Calculations on La3P2S in Immm with DFT-PBEsol yield a frequency of the lowest Γ-point optical mode (negative values denote imaginary frequencies) of 104.3 1/cm.